DFT (PBE) gives WRuSi (P6̄2m) a heat of formation of -0.23 eV per atom.
MACE-MPA-0 (machine-learned potential) gives Ta₃S₄ (C2/m) a heat of formation of -0.94 eV per atom.
DFT (PBE) gives ZrTiVN₃ (P3m1) (remark: doubtful: it includes the strain energy of another functional's geometry) a heat of formation of -1.42 eV per atom.
PET-OMat-S (machine-learned potential) gives Nb₆AlSn (Pm3̄) a heat of formation of -0.17 eV per atom.